Computed values

## ordered Al0.5In0.5B2NSb2 (Cm, monoclinic)
r²SCAN results
ΔH_mix relative to AlB2NSb2 (P3m1) and InB2NSb2 (P3m1): -16.05 meV/atom